Computed values

* amorphous InGaZnO4 (cooled at 270 K/ps), O atom (neighbours Ga at 1.99 Å (which has 5 O), In at 2.06 Å (4 O), In at 2.07 Å (5 O); 3.16 Å from the defect) at an O vacancy (charge 0; the missing O was bonded to 2 In, 1 Ga and 1 Zn; nearest metals Zn at 1.8 Å, In at 1.9 Å, In at 2.7 Å, Ga at 3.3 Å and Ga at 3.5 Å): r²SCAN (remark: not checked against measurements; a learned potential made the glass; includes a lasting rearrangement of the glass; with the core hole its sign may differ) O 1s binding energy shift without final-state effects, relative to the O average in the defect-free film 0.01 eV, initial-state contribution to the O 1s binding energy shift, referenced to the same atom with no defect present -0.46 eV